First-principles data

Compound  Symmetry  Case  Functional  Remark  Result
Al1 N4 Sc2 Y1  P3m1  -  DFT (PBEsol)  -  static dielectric constant 14.3
As1 Te3  Pmmm  lattice fixed to that of SbTe₃  DFT (PBEsol)  doubtful  density of states within about 0.2 eV of the Fermi level 0.569 states/eV per atom; mean Fermi velocity 12.02 10⁵ m/s
Mg2Hg2ZnS5  R3m  -2.25% biaxial strain in the (11-20) plane, other dimensions held  r2SCAN+rVV10  -  energy relative to the unstrained cell 11.01 meV/atom; mean in-plane stress, positive in tension -3.542 GPa
Mg3 Sc1 Y2  P4/mmm  -  WC  -  formation energy -0.07 eV per atom